Computed values

Compound	Case	Theory	Remark	Result
Bi at the Σ11 (332) symmetric tilt grain boundary about [1-10] in bcc Mo	one solute atom per 0.93 nm²	DFT (r2SCAN)	not checked against measurements	E(solute at its most stable site on either fracture surface) − E(solute on a substitutional site in bulk Mo) -4.67 eV
In at the coincidence interface of Mo(110) with Ru(0001)	one solute atom per 1.05 nm², matched at 15:16 surface cells, rotated by 24.7°, Ru strained by 3% and 0.9%	DFT (r2SCAN)	not checked against measurements; an idealized interface, with no sites tried inside the Ru	E_seg^FS (solute on the Ru fracture surface vs. substitutional in bulk Mo, negative if bound) -1.83 eV
Nb at the coincidence interface of Mo(110) with two sheets of graphene	one solute atom per 1.12 nm², matched at 16:22 surface cells, rotated by 6.2°, graphene strained by -0.1% and -2.6%	r2SCAN+rVV10	not checked against measurements; an idealized interface, with no sites tried inside the graphene	solute segregation energy to the free Mo fracture surface relative to a substitutional site in bulk Mo (negative if bound) -0.24 eV
Mg at the coincidence interface of Mo(110) with TiN(001)	one solute atom per 0.84 nm², matched at 12:10 surface cells, rotated by 26.2°, TiN strained by -1.9% and -4.1%	DFT (r2SCAN)	not checked against measurements; an idealized interface, with no sites tried inside the TiN; the fracture surfaces are metastable	ΔE_seg (free surface) for a solute moving from a bulk Mo substitutional site onto the TiN fracture surface, negative if bound 0.40 eV
cobalt at the coincidence-lattice interface between the (110) face of Mo and the (0001) face of Ti	one solute atom per 1.05 nm², matched at 15:14 surface cells, rotated by 0.4°, Ti strained by 1.4% and -0.6%	DFT (r2SCAN)	not checked against measurements; an idealized interface, with no sites tried inside the Ti; the partner has distorted; the host has moments that may be an artifact	E_seg^FS (solute on the Ti fracture surface vs. substitutional in bulk Mo, negative if bound) -0.48 eV